- gas-phase reaction GeMe(OH)3 → GeMe(OH)2 + OH: a collision-limit estimate on PBE0-D3(BJ) (remark: not checked against measurements) log10 of the upper-bound first-order rate constant (s⁻¹) in the high-pressure limit at 200 °C -28.8, log10 of the upper-bound first-order rate constant (s⁻¹) in the high-pressure limit at 300 °C -20.5, log10 of the upper-bound first-order rate constant (s⁻¹) in the high-pressure limit at 400 °C -14.7
- gas-phase reaction Ti(SiH3)Cl3 → TiCl3 + SiH3: a collision-limit estimate on r2SCAN-D4//PBE0-D3(BJ) (remark: not checked against measurements) log10 of the upper-bound first-order rate constant (s⁻¹) in the high-pressure limit at 200 °C -0.7, log10 of the upper-bound first-order rate constant (s⁻¹) in the high-pressure limit at 300 °C 2.6, log10 of the upper-bound first-order rate constant (s⁻¹) in the high-pressure limit at 400 °C 4.8
- gas-phase reaction Cr(CO)5(NMe3) → Cr(CO)5 + NMe3: a collision-limit estimate on r2SCAN-D4//PBE0-D3(BJ) (remark: not checked against measurements) log10 of the upper-bound first-order rate constant (s⁻¹) in the high-pressure limit at 200 °C 5.5, log10 of the upper-bound first-order rate constant (s⁻¹) in the high-pressure limit at 300 °C 8.0, log10 of the upper-bound first-order rate constant (s⁻¹) in the high-pressure limit at 400 °C 9.7
- gas-phase reaction BBr2 → BBr + Br: a collision-limit estimate on ωB97M-V//PBE0-D3(BJ) (remark: not checked against measurements) log10 of the upper-bound first-order rate constant (s⁻¹) in the high-pressure limit at 200 °C -12.7, log10 of the upper-bound first-order rate constant (s⁻¹) in the high-pressure limit at 300 °C -7.8, log10 of the upper-bound first-order rate constant (s⁻¹) in the high-pressure limit at 400 °C -4.4